Calculated properties

r2SCAN run on Au1 Cu1 Ge2 Sr1 (#119), (100) face, 8.7 Å thick finished: surface energy σ = 0.9 J m⁻²
PET-OMat-S (machine-learned potential) run on Nb8 Ta3 (#12) finished: ΔH_f = 0.0 eV/atom
OFR2 run on Ga3 In1 Sb4 (#6), neutral missing Sb atom (site 1 of 4), cell size N_atoms = 32 finished: calculated largest spacing between adjacent energy levels near the Fermi level = 0.348 eV, calculated HOMO-LUMO energy gap ΔE_HL = 0.000 eV [experiment: undoped Ga0.75In0.25Sb (alloy, F-43m): band gap 0.5 eV (polycrystal, 300 K, electrical and optical)]
HSEsol run on H1 Hg1 I1 (#1), two-dimensional (2D) nanosheet, thickness 1 layer finished: calculated lowest direct bandgap = 2.481 eV